First-principles data

1. Mn8Sc3Ta (space group P1): r²SCAN elastic stiffness C45 0.1 GPa, elastic stiffness C46 -0.5 GPa, elastic stiffness C56 -7.7 GPa